First-principles data

[transition-state theory on r2SCAN+rVV10] pristine AlN(10-10), etch step CHF3(g) → CF2 (near the surface, with no covalent bond to it) + F (on 1 Al) + H (on 1 N) (CHF3 breaking its C-F bond), 0.93 nm² cell (remark: not checked against measurements): log10 k (k in s⁻¹, reaction from the adsorbed state, 25 °C) = 8.7, log10 k (k in s⁻¹, reaction from the adsorbed state, 250 °C) = 10.6, log10 k (k in s⁻¹, reaction from the adsorbed state, 600 °C) = 11.8